{"formula": "CH₃C(O)O* dissociation to CH₂C(O)O* + H* at the (10-11) surface of ruthenium", "xc": "r2SCAN+rVV10//rev-vdW-DF2", "remark": "not checked against measurements", "reaction energy (each species adsorbed separately) [eV]": -0.34}
{"formula": "the reaction MoO2F2* + AlH2* → AlH2F* + MoO2F* on Mo(110)", "xc": "rev-vdW-DF2", "remark": "this method puts whole depositions too far uphill", "reaction energy (each species adsorbed separately) [eV]": -1.07}